Computed values

Compound; System; Functional; Remark; Result
unsupported 6-cation-layer HfO2 (100) slab cleaved from the monoclinic P21/c phase; with 1 × (3 O → 2 N) substitution on each surface per 27 Å² cell; r²SCAN+rVV10; not checked against measurements; "mean Bader charge of the cations in cation layer 1 from the higher-vacuum-level face 2.39 e; mean Bader charge of the cations in cation layer 2 from the higher-vacuum-level face 2.57 e; mean Bader charge of the cations in cation layer 3 from the higher-vacuum-level face 2.65 e; mean Bader charge of the cations in cation layer 4 from the higher-vacuum-level face 2.65 e; mean Bader charge of the cations in cation layer 5 from the higher-vacuum-level face 2.57 e; mean Bader charge of the cations in cation layer 6 from the higher-vacuum-level face 2.37 e"
antipolar Pbca ZrO2 (001) slab in vacuum (6 cation layers); hkl for a 10.1 × 5.3 × 5.1 Å cell, adsorbate-free, in-plane cell optimized, areas quoted as cleaved; r²SCAN+rVV10; not checked against measurements; "average cation Bader charge in cation layer 1 from the surface (averaged over both surfaces) 2.59 e; average cation Bader charge in cation layer 2 from the surface (averaged over both surfaces) 2.67 e; average cation Bader charge in cation layer 3 from the surface (averaged over both surfaces) 2.68 e"
freestanding (101)-oriented tetragonal Hf0.5Zr0.5O2 (P42/nmc) thin film with a thickness of 5 cation layers; hkl for a 3.6 × 3.6 × 5.2 Å cell, Hf/Zr planes alternating, +1 O (peroxide) per face per 45 Å²; r²SCAN+rVV10; not checked against measurements; "average cation Bader charge in cation layer 1 from the surface (averaged over both surfaces) 2.67 e; average cation Bader charge in cation layer 2 from the surface (averaged over both surfaces) 2.69 e; average cation Bader charge in cation layer 3 from the surface (averaged over both surfaces) 2.69 e"